Simulation summary

nickel monosilicide [Pnma, #62], MnP-type, b < a < c, uniaxial tension along [110], all other stress components relaxed by r²SCAN => lowest vibrational frequency of a small supercell strained 12.5% in tension (rigid translations removed, imaginary shown as negative) 2.33 THz
cobalt metal [P6₃/mmc, #194], Mn_Co at the prismatic ⟨a⟩ edge dislocation, b = 1/3⟨11-20⟩, line direction [0001], slip plane (11̄00), one defect per 8.2 Å of dislocation line by RPBE (remark: the guest's moment changes sign between sites or methods) => m_Hirshfeld(Mn) at the dislocation core 3.44 Bohr magnetons
CHD* on Ir(211), chd: 1,3-cyclohexadiene by detailed balance with unit sticking on rev-vdW-DF2 (remark: this method missed its lab check on binding energies) => log10(k_des/s⁻¹) at 200 °C -17.6, log10(k_des/s⁻¹) at 300 °C -11.4, log10(k_des/s⁻¹) at 400 °C -7.0
gas-phase dissociative ionization e⁻ + SiH2(SiMe3) → SiH2⁺ + SiMe3 + 2 e⁻ by B2GP-PLYP-D3(BJ)//ωB97X-D3(BJ) (remark: not checked against measurements) => thermochemical threshold at 0 K 11.50 eV
the gas-phase dissociative electron attachment e⁻ + Ir(EtCp)(CO) → Ir(EtCp)⁻ + CO by B2GP-PLYP-D3(BJ)//ωB97X-D3(BJ) (remark: not checked against measurements; a ground state's spin is unsure) => thermochemical threshold at 0 K 2.02 eV
native oxide of molybdenum, modeled as amorphous MoO₃ with 4.1 OH per nm², reaction Ru(tmm)(CO)3 → Ru(tmm)(CO)2* + CO (Ru(tmm)(CO)3 = tricarbonyl(trimethylenemethane)ruthenium) at a full inhibitor layer of 3-hexyne (bound by hexyne + H* → C6H11*; 2.7 per nm²), less one molecule per cell,, 1.46 nm² of surface per supercell by rev-vdW-DF2//r2SCAN+rVV10 (remark: not checked against measurements; one patch of a glass that a learned potential made) => reaction energy from the separated reactants to the adsorbed products 1.15 eV, reaction energy between isolated reactants and isolated products 1.01 eV
O(2×2)/Ru(0001) surface with hcp-site O at 1/4 ML coverage, surface Ru atom (bonded to 9 Ru, and to O of the adsorbate; 1.2 Å below the adsorbate-free surface's top heavy atom; one of 2 alike) beside reacted MoO2Cl2 (split into ClMoO2 (on O and Ru) and Cl (on Ru)), adsorbate coverage of 0.99 per nm² by RPBE ΔSCF on r2SCAN+rVV10 geometries (remark: its lab check passed, but had no case like this; other products may be lower) => E_B(Ru 3d5/2) (E_F = 0, calibrated to one experimental line) 279.93 eV, Ru 3d5/2 chemical shift referenced to the substrate's own Ru 3d5/2 line -0.07 eV
non-crystalline In–Ga–Zn oxide with [In]:[Ga]:[Zn] = 5:1:6, O atom (bonded to 4 Zn; 3.76 Å from the defect) at an O vacancy holding one H (charge +1; as H on metal; the missing O was bonded to 1 In, 1 Ga and 2 Zn; nearest metals Zn at 1.9 Å, In at 2.0 Å, Ga at 2.9 Å, Zn at 3.5 Å and Zn at 3.6 Å) by r²SCAN (remark: such values missed their lab check; a learned potential made the glass; includes a lasting rearrangement of the glass) => oxygen-17 quadrupolar coupling C_Q -1.96 MHz, EFG tensor asymmetry 0.42
interstitial O in amorphous In-Ga oxide (In:Ga = 1:5), at a site where it rests at charge 0 as a peroxide ion, with O bonded to Ga at 1.91 Å, Ga at 2.07 Å, and O bonded to Ga at 1.98 Å, Ga at 2.29 Å, Fermi level at the conduction band minimum, against ½O2 by HSE06 (relaxed in HSE06) (remark: a learned potential made the glass; not checked against measurements, and a related check on crystals missed; one site in one model) => formation energy in charge state 0 1.22 eV, formation energy in charge state -1 0.34 eV, formation energy in charge state -2 -1.08 eV
Ir_2/(2×1)-O/Mo(110) (θ_O = 0.5 ML, O at 3-fold hollow sites), minimum-energy geometry found, adsorbate–surface reaction allowed by r2SCAN+rVV10 (remark: this method missed its lab check; it reacts with the surface, and a lower structure may well be missing) => energy gain per atom on clustering of isolated adatoms (positive if clustering is favorable) 0.63 eV, excess energy per atom relative to the bulk metal 1.14 eV, cluster binding energy per atom with respect to atoms in vacuum (> 0 if bound) 6.44 eV
rearranged form of hydroxylated hexagonal La2O3(0001), with OH, after replacing 0.8 OH per nm² by Cl, reaction OH(surface) + 1/2 Cl2(g) → Cl(surface) + 1/2 O2(g) + 1/2 H2(g), 1.20 nm² cell by RPBE//r2SCAN+rVV10 (remark: not checked against measurements) => avg. reaction energy, zero to current coverage 0.42 eV
nickel monoaluminide [Pm3̄m, #221], under [100] uniaxial tensile stress by GGA-PBEsol => true stress at 30% tensile strain 19.8 GPa, true stress at 32.5% tensile strain 23.0 GPa, true stress at 35% tensile strain 26.2 GPa, true stress at 37.5% tensile strain 29.3 GPa
gas-phase dissociative ionization e⁻ + SbH2(SiMe3) → SbH(SiMe3) + H⁺ + 2 e⁻ by ωB97M-V//ωB97X-D3(BJ) (remark: not checked against measurements) => thermochemical threshold at 0 K 16.22 eV
OH-terminated amorphous SiO₂ (4.1 OH nm⁻²), reaction O-H* + Hf(NEtMe)4 → O-Hf(NEtMe)3* + HNEtMe (Hf(NEtMe)4 = tetrakis(ethylmethylamido)hafnium) at a full inhibitor layer of acetic acid (bound by AcOH + OH* → C2H3O2* + H2O; 3.4 per nm²), less one molecule per cell,, lateral cell area 1.45 nm², under 10 Pa of gas by transition-state theory on ωB97M-V//r2SCAN+rVV10 (remark: not checked against measurements; one patch of a glass that a learned potential made; the separated products may be too high; the slab has a lower form; with estimated vibrations) => −k_B d ln k_des/d(1/T) of the gaseous product at 250 °C 0.66 eV, log10 of the desorption rate constant of the gaseous product in s⁻¹ at 250 °C 11.7
PH3 adsorbed on Si-terminated PtSi(011) (axes b < a < c) by RPBE//rev-vdW-DF2 (remark: the same calculation in rev-vdW-DF2 missed its lab check on binding energies) => free energy of adsorption with harmonic vibrational contributions at 200 °C and 10 Pa 0.84 eV, free energy of adsorption with harmonic vibrational contributions at 300 °C and 10 Pa 1.06 eV, free energy of adsorption with harmonic vibrational contributions at 400 °C and 10 Pa 1.28 eV
SiF(CH3)3 adsorbed on W(110) by detailed balance with unit sticking on r2SCAN+rVV10//rev-vdW-DF2 (remark: the same calculation in rev-vdW-DF2 missed its lab check on binding energies) => log10(k_des/s⁻¹) at 200 °C 9.1, log10(k_des/s⁻¹) at 300 °C 10.2, log10(k_des/s⁻¹) at 400 °C 10.9
gas-phase reaction Hf(NMe2)3(OAc) → Hf(NMe2)3 + OAc by a collision-limit estimate on PBE0-D3(BJ) (remark: not checked against measurements; the functionals disagree widely) => log10 k_∞ (s⁻¹), upper bound, 200 °C -39.5, log10 k_∞ (s⁻¹), upper bound, 300 °C -29.2, log10 k_∞ (s⁻¹), upper bound, 400 °C -21.9
dissociative electron ionisation of an isolated RuFCl molecule giving neutral RuCl, F⁺ and 2 outgoing electrons by r2SCAN-D4//ωB97X-D3(BJ) (remark: not checked against measurements) => thermochemical threshold at 0 K 22.65 eV
amorphous InGaZnO4, O atom (bonded to 2 Ga and 1 Zn; to 1 In, 1 Ga and 2 Zn without the defect; 3.77 Å from the defect) at interstitial H (charge +1; as a hydroxyl; nearest metals Ga at 2.3 Å, Zn at 2.6 Å, In at 2.8 Å, In at 2.9 Å and In at 3.0 Å) by r²SCAN (remark: not checked against measurements; a learned potential made the glass; includes a lasting rearrangement of the glass; without the cell's charged background, about 0.2 eV higher per unit of positive charge; with the core hole its sign may differ) => initial-state oxygen 1s core-electron binding energy minus its mean value in the film without defects 0.16 eV, initial-state oxygen 1s core-electron binding energy minus that of the same atom without the defect 0.16 eV
hydroxylated alpha-Al₂O₃ (0001) surface with 15.3 bridging OH groups per square nanometre, reaction O-H* + Si2Cl6 → O-Si(SiCl3)Cl2* + HCl (first ligand exchange; SiCl3 = trichlorosilyl), slab model with a 1.37 nm² lateral cell by RPBE//r2SCAN+rVV10 (remark: not checked against measurements) => reaction energy for the lowest-energy site found, between separated reactants and separated products 0.68 eV
adsorbed NH₂ on the Ni-terminated (100) surface of δ-Ni₂Si (axis convention b < a < c) by rev-vdW-DF2 => adsorbate net charge from Bader charge analysis -0.62 e, work function change upon adsorption at one adsorbate per 1.05 nm² -0.47 eV, highest-frequency harmonic mode of the adsorbate 3454 cm⁻¹
OH-terminated amorphous TiO₂ (4.1 OH nm⁻²), MoCl5 adsorbed on a full inhibitor layer of 3-hexyne (bound by hexyne + H* → C6H11*; 2.7 per nm²), less one molecule per cell,, 1.46 nm² of surface per supercell by transition-state theory on optB88-vdW//r2SCAN+rVV10 (remark: not checked against measurements; one patch of a glass that a learned potential made; with estimated vibrations) => Arrhenius activation energy of molecular desorption at 400 °C 1.36 eV, log10 of the molecular desorption rate constant in s⁻¹ at 250 °C 3.9, log10 of the molecular desorption rate constant in s⁻¹ at 400 °C 6.9, log10 of the molecular desorption rate constant in s⁻¹ at 550 °C 8.7
amorphous oxide of indium, gallium and zinc, metal atomic ratio 1:1:2 by r²SCAN (remark: a learned potential made the glass) => fraction of gallium atoms in 4-fold coordination 86 %, fraction of gallium atoms in 5-fold coordination 12 %, fraction of gallium atoms in 6-fold coordination 1 %
RbAgF₃ [I4/mcm, #140], structure optimized with r2SCAN by HSE => Fermi velocity averaged over the Fermi surface 5.21 ×10⁵ m/s